DFT results

formula, system, functional, remark, average segregation energy per antisite atom relative to a substitutional site in bulk IrAl (negative if bound) [eV]
Ir substituting for Al at the asymmetric 52.2° grain boundary (3 -4 0)/(2 -11 10) (Σ75) in CsCl-type IrAl, "lowest arrangement found, 2.98 antisite atoms per nm²", RPBE, not checked against measurements, -1.68